DFT results

Calculations on Co impurity at the hcp Ru (10-11)[1-210] symmetric tilt GB (substitutional solute on the Ru site, 2.53 atoms nm⁻²) with PBEsol + Landauer transport (remark: the same calculation in r2SCAN missed its lab check on pure metals' clean boundaries; what a magnetic solute adds depends strongly on the functional; the functionals differ on the solute's moment; may not be converged; its magnetic state is unsure) yield a ΔRA relative to the clean boundary of 0.035 fΩ m², an area-specific resistance of 0.319 fΩ m², a mean electron reflectivity of 34.0 % and a Landauer conductance divided by cross-sectional area of 1.067 ×10¹⁵ S/m². With LAK + Landauer transport, we obtain for the C interstitial at the (-5 -3 4)/(-3 2 1) asymmetric GB (31°) of θ-CuAl2 (number 68 of 95 candidate sites, most stable first, ranked by a machine-learned force field, solute areal density 0.91 nm⁻²) (remark: the same calculation in r2SCAN missed its lab check on pure metals' clean boundaries; it moved off that site as it relaxed) a ΔRA relative to the clean boundary of 0.116 fΩ m², an area-specific resistance of 1.15 fΩ m², a mean electron reflectivity seen from the (-5 -3 4) grain of 52.4 %, a mean electron reflectivity seen from the (-3 2 1) grain of 50.9 % and a Landauer conductance divided by cross-sectional area of 0.4492 ×10¹⁵ S/m².